Computed values

reduced-density amorphous InGaZnO4 (ρ = 5.53 g cm⁻³), 11 non-hydroxyl O atoms (those within 4 Å of the defect) at interstitial H (charge +1; as a hydroxyl; nearest metals In at 2.6 Å, In at 2.7 Å, Zn at 2.8 Å, Zn at 3.0 Å and In at 3.1 Å)
functional: r²SCAN
remark: not checked against measurements; a learned potential made the glass; without the cell's charged background, about 0.2 eV higher per unit of positive charge
mean initial-state ΔEB(O 1s) relative to the same atoms with no defect: -0.07 eV